| crystal | space group | case | method | remark | result | lab value |
|---|---|---|---|---|---|---|
| La2MgSi2 | Immm | - | r2SCAN meta-GGA | - | energy of formation -0.64 eV per atom | - |
| SrLu2Se4 | Pnma | - | r2SCAN meta-GGA | - | net moment 0.00 μB per atom | - |
| HgTa4S8 | P6_3/mmc | - | r2SCAN meta-GGA | - | energy of formation -1.08 eV per atom | - |
| CsCaAu2As2 | P-3m1 | - | r2SCAN meta-GGA | - | energy of formation -0.74 eV per atom | - |
| AcFe3 | P2_1/m | - | r2SCAN meta-GGA | - | net moment 0.00 μB per atom | - |
| CuBeGaSeS2 | Cc | - | DD-r²SCANH with spin-orbit coupling | - | calculated band gap 2.78 eV | - |
| GaSCl | R3m | - | HSE06+D3 | - | energy of formation -1.05 eV per atom | - |
| K3InSb2 | P2_1/c | - | HSE06 hybrid DFT | - | calculated least direct gap 0.89 eV; calculated band gap with spin-orbit coupling 0.75 eV | - |
| Mn2SnN3 | Cmc2_1 | - | r2SCAN meta-GGA | - | volume 13.1 Å³ per atom | - |
| Hf3Ti3N5 | Cm | dilute Cu solute | r2SCAN meta-GGA | - | heat of solution of Cu 2.41 eV; heat of solution of Cu at saturation 2.50 eV; change of volume by one atom of Cu -1.4 Å³; excess of the heat at saturation over that from the element 0.09 eV | - |
| In2Ti6N7 | P-3m1 | - | r2SCAN meta-GGA | - | volume 11.5 Å³ per atom | - |
| Zr6Pd7Al16 | Fm-3m | - | r2SCAN meta-GGA | - | density 5.90 g/cm³; energy above competing phases 131 meV/atom; cohesive energy 4.82 eV/atom; states at Fermi level 0.46 per eV per atom | - |
| Cu3Be2B3Te8 | P222_1 | - | DD-RSH-CAM with spin-orbit coupling | - | calculated excess of the least direct gap over the band gap by DD-RSH-CAM 0.00 eV | - |
| Hf2HTe (001) | P4/nmm | slab: large | the study of adsorption in BEEF-vdW (on RPBE's structures) | - | spread of the adsorption energy of H over BEEF-vdW's ensemble 0.16 eV; spread of the adsorption energy of S over BEEF-vdW's ensemble 0.13 eV; spread of the adsorption energy of H less that of S over BEEF-vdW's ensemble 0.16 eV | - |
| Ca3Al2As4 | Pnnm | - | r²SCAN+rVV10 | - | shear modulus 36 GPa; Young's modulus 88 GPa | - |
| V2Ga2C | P63/mmc | - | r2SCAN meta-GGA | - | energy of formation -0.47 eV per atom | - |
| Ba7S3F8 | R-3m | - | r²SCAN+rVV10 | - | mean electron mass 1.34 electron masses | - |
| ZrCuSiAs-type LaZnAsO | P4/nmm | - | r²SCAN+rVV10 | - | density 6.54 g/cm³; energy above competing phases -135 meV/atom; cohesive energy 5.06 eV/atom | - |
| AgMo2O6 | Pm | - | r2SCAN meta-GGA | - | energy of formation -1.76 eV per atom | - |
| KIn4 (114) | I4/mmm | - | r2SCAN meta-GGA | perhaps lowered by a distortion | surface energy 0.51 J/m² | - |
| BeSi2C3 | P6_3/mmc | - | r2SCAN meta-GGA | - | volume 9.2 Å³ per atom | - |
| Sr3CoNbO7 | Aea2 | - | HSE06 hybrid DFT | - | largest atomic moment 2.93 μB; magnetisation 0.00 T; lead of parallel spins over the best other order -174 meV per magnetic atom | - |
| Sc6HfNb5O24 | P-1 | - | r2SCAN meta-GGA | - | density 5.10 g/cm³; energy above competing phases 46 meV/atom; cohesive energy 6.97 eV/atom | - |
| YFe11Si | Imm2 | - | DFT (PBEsol) | - | bulk modulus 159 GPa | - |
| BiGeTe3 | P-31m | - | r²SCAN+rVV10 | - | density 6.48 g/cm³; energy above competing phases -28 meV/atom; cohesive energy 3.01 eV/atom | - |
| TlBiO3 | R-3 | - | r²SCAN+rVV10 | - | net moment 0.00 μB per atom | - |
| Lu3Si2 | P4/mbm | - | r2SCAN meta-GGA | - | density 8.92 g/cm³; energy above competing phases 41 meV/atom; cohesive energy 5.20 eV/atom; states at Fermi level 0.72 per eV per atom | - |
| Ti6AlGeN2 | Fm-3m | - | r2SCAN meta-GGA | the magnetic order is undecided | largest atomic moment 0.37 μB; magnetisation 0.00 T; size of the spin polarisation at Fermi level 0.00 %; lead of parallel spins over the best other order -4 meV per magnetic atom | - |
| ZrGaAlGe (112) | I-4m2 | - | r2SCAN meta-GGA | - | work function 4.18 eV | - |
| NiSb2O4 | P4_2/mbc | O_{i} | r²SCAN+U | - | binding energy of one added O atom 0.46 eV; volume that one added O atom takes up -3.0 Å³; change of the cell's net moment with one O atom added 0.00 μB; size of the change of volume on adding one O atom 3.0 Å³ | - |
| Mn3Fe3Si2P | P-62m | - | r2SCAN meta-GGA | - | largest atomic moment 3.12 μB; magnetisation 1.54 T; size of the spin polarisation at Fermi level 54 %; lead of parallel spins over the best other order 106 meV per magnetic atom | - |
| GeS | P-3c1 | - | optB86b-vdW | - | energy of formation -0.30 eV per atom | GeS (orthorhombic, Pnma): formation enthalpy -69 kJ/mol |